Computed values

Compound	Symmetry	Method	Calculated density [g/cm³]	Energy relative to the most stable decomposition products [meV atom⁻¹]
ZnCoVO4	Imma	r²SCAN+U	5.39	1